First-principles data

1. cubic Sr₂TiMnO₆ (space group Fm-3m): PBE+U magnetic moment 0.0 μB/atom
2. tetragonal Zr₂V₃C₂N₃ (space group I4mm): PBE formation energy -0.9 eV/atom
3. orthorhombic germanium disulfide (space group Ibam), on the lattice of SiS2: LDA (remark: doubtful: it relaxed to a cell whose proportions differ from the given one's by over 8%; without LO-TO splitting) highest zone-center phonon 458 cm-1
4. InAl3O6 (space group Cm): MACE-MPA-0+D3(BJ) (machine-learned potential) formation energy -2.6 eV/atom